DFT results

Formula; System; Functional; Static dielectric constant ε0; experiment
chalcopyrite AlCuS2; uniaxial [001] strain of +3%; PBEsol; 8.9; unstrained AlCuS2 (I-42d): static permittivity = 7